{"formula": "Ca3Pd2Au", "sg": "Cmmm", "case": "(010) surface, 22.2 Å film", "xc": "GGA-PBEsol", "surface energy [J/m2]": 0.8}
{"formula": "MgAgSn", "sg": "F-43m", "case": "(110) surface, 4.6 Å film", "xc": "GGA-PBEsol", "surface energy [J/m2]": 0.8}
{"formula": "cubic perovskite SrSiO3", "case": "point defect S_O, substituted fraction x = 1/24", "xc": "DFT-LDA", "calculated widest gap near the Fermi level [eV]": 2.053, "calculated gap between filled and empty levels [eV]": 2.053}
{"formula": "Cd4GeSe6", "sg": "Cc", "case": "Li substituting for Cd (site 2 of 4), 1 in 16", "xc": "PET-OMat-S (machine-learned potential)", "substitution energy [eV]": -0.5}
{"formula": "AgY3Ca3S8", "sg": "R-3m", "xc": "DFT-LDA", "remark": "doubtful", "calculated widest gap near the Fermi level [eV]": 0.207}
{"formula": "ZnCs2Cl5", "sg": "P4/mmm", "xc": "GGA-PBEsol", "energy of formation [eV/atom]": -1.4}
{"formula": "Au4RhY5", "sg": "P4/mmm", "case": "(110) face, 5.0-Å-thick slab", "xc": "HSE", "density of states within about 0.2 eV of the Fermi level [states/eV per atom]": 0.709}
{"formula": "CdBe2Se3", "sg": "Fdd2", "xc": "r²SCAN", "energy of formation [eV/atom]": -0.8}
{"formula": "ordered Mg0.5Cd0.5S0.75Te0.25", "sg": "P3m1", "case": "(11-20) face, 10.5-Å-thick slab", "xc": "DFT-LDA", "electron affinity [eV]": 3.9}
{"formula": "MoCaSiO5", "sg": "C2/c", "case": "point defect Bi_Si, substituted fraction x = 1/4", "xc": "r²SCAN", "substitution energy [eV]": 7.0}
{"formula": "Cu2BaSi", "sg": "P6_3/mmc", "case": "(10-10) face, 3.6-Å-thick slab", "xc": "r²SCAN", "remark": "doubtful", "density of states within about 0.2 eV of the Fermi level [states/eV per atom]": 0.364}
{"formula": "Pd3Pt12V", "sg": "P4/mmm", "xc": "HSE", "density of states within about 0.4 eV of the Fermi level [states/eV per atom]": 0.953}
{"formula": "BiSn5Sb4", "sg": "Fmmm", "xc": "r²SCAN", "lattice constant a [Å]": 6.149, "lattice constant b [Å]": 6.191, "lattice constant c [Å]": 30.91}
{"formula": "periclase (MgO)", "case": "point defect Ag_Mg, substituted fraction x = 1/16", "xc": "LAK", "net spin moment of the cell [μB]": 1, "largest spin moment on one atom [μB]": 0.441}
{"formula": "Sn2Ni2Cu3Ag", "sg": "R-3m", "xc": "GGA-PBEsol", "density of states within about 0.2 eV of the Fermi level [states/eV per atom]": 0.362}
{"formula": "Sc2SbSe", "sg": "Pmmn", "case": "(001) face, 6.9-Å-thick slab", "xc": "GGA-PBEsol", "surface energy [J/m2]": 1.1}
{"formula": "SnTi6Sb2", "sg": "P-62m", "case": "(10-10) face, 6.2-Å-thick slab", "xc": "HSE", "work function [eV]": 4.0}
{"formula": "PtIrZr2Si2", "sg": "Pmn2_1", "xc": "r²SCAN", "density of states within about 0.4 eV of the Fermi level [states/eV per atom]": 0.461}
{"formula": "SnTi3", "case": "slab cut parallel to the (110) plane, ~10 Å thick, outermost Sn replaced by Si", "xc": "DFT-LDA", "calculated band gap [eV]": 0.0}
{"formula": "Ag2Co4NbTi", "sg": "P-4m2", "case": "point defect Ta_Nb, substituted fraction x = 1/4", "xc": "r²SCAN", "remark": "doubtful", "density of states within about 0.4 eV of the Fermi level [states/eV per atom]": 0.641, "spin polarisation near the Fermi level [%]": -23.55, "net spin moment of the cell [μB]": 3.47, "largest spin moment on one atom [μB]": 1.278}
{"formula": "TaTiB3", "sg": "Cmcm", "case": "(001) face, 6.1-Å-thick slab", "xc": "HSE", "work function [eV]": 4.3}
{"formula": "IrNbTaTi", "sg": "F-43m", "case": "point defect Vac_Ti^0, supercell of 32 atoms", "xc": "GGA-PBEsol", "density of states within about 0.4 eV of the Fermi level [states/eV per atom]": 0.822}
{"formula": "SnGaBiTe", "sg": "R3m", "xc": "DFT-LDA", "density of states within about 0.2 eV of the Fermi level [states/eV per atom]": 0.123, "shear modulus (Hill average) [GPa]": 13.60, "Young's modulus (Hill average) [GPa]": 35.70, "elastic constant C11 [GPa]": 54.23, "elastic constant C12 [GPa]": 22.94, "elastic constant C13 [GPa]": 19.63}
{"formula": "ordered KNaS0.5Se0.5", "sg": "P4mm", "case": "point defect As_S, substituted fraction x = 1/4", "xc": "HSE", "remark": "doubtful: it includes the strain energy of another functional's geometry", "substitution energy [eV]": 3.1}
{"formula": "MoY3C3", "sg": "Cmcm", "case": "point defect Vac_Y^0 (site 2 of 2), 28 atoms per supercell, pure elements as reference", "xc": "HSE", "remark": "doubtful: it includes the strain energy of another functional's geometry", "defect formation energy [eV]": 5.2}
{"formula": "AlNi6Zr", "sg": "P4/mmm", "case": "point defect Vac_Zr^0, supercell of 32 atoms", "xc": "GGA-PBEsol", "density of states within about 0.4 eV of the Fermi level [states/eV per atom]": 1.001, "spin polarisation near the Fermi level [%]": -25.39, "net spin moment of the cell [μB]": 4.654, "largest spin moment on one atom [μB]": 0.283}
{"formula": "Th3P4-type Zr3N4", "case": "point defect Co_Zr, substituted fraction x = 1/12", "xc": "r²SCAN", "calculated gap between filled and empty levels [eV]": 0.000}
{"formula": "MnCaAsH", "sg": "P4/nmm", "case": "(100) face, 3.8-Å-thick slab", "xc": "PBEsol+DMFT", "largest lasting moment of a d shell in the paramagnet [μB]": 3.434, "largest instantaneous moment of a d shell [μB]": 3.600}
{"formula": "AlCdSbS", "sg": "R3m", "xc": "GGA-PBEsol", "elastic constant C33 [GPa]": 100.9, "elastic constant C44 [GPa]": 19.64, "Poisson's ratio (Hill average)": 0.311, "longitudinal speed of sound in a polycrystal [km/s]": 4.351, "transverse speed of sound in a polycrystal [km/s]": 2.277, "elastic Debye temperature [K]": 253.3}
{"formula": "RuRh3", "case": "(100) film, about 8 Å thick, with Os for the outermost Ru", "xc": "AM05", "density of states within about 0.2 eV of the Fermi level [states/eV per atom]": 1.598}
{"formula": "CdI2-type ZrTe2", "case": "point defect Pb_Zr, x_Pb = 11.1%", "xc": "HSE", "density of states within about 0.4 eV of the Fermi level [states/eV per atom]": 0.283}
{"formula": "Ni5AsTe2", "sg": "I4/mmm", "case": "two-dimensional structure, 1 monolayer", "xc": "r²SCAN+rVV10", "work function [eV]": 4.3}